DFT results

HoSeBr (space group No. 59), P_i | the study of a defect (r²SCAN+rVV10, against HSE06's band edges, with one trapped carrier's self-interaction removed) | E_form (mid-gap Fermi level, growth conditions favoring the defect) 2.51 eV | interstitial E_f at EF = Eg/2 (elemental chemical potential) 2.51 eV
MnBe2Si (space group R3m) | DFT (PBEsol) | volume per atom 10.1 A^3/atom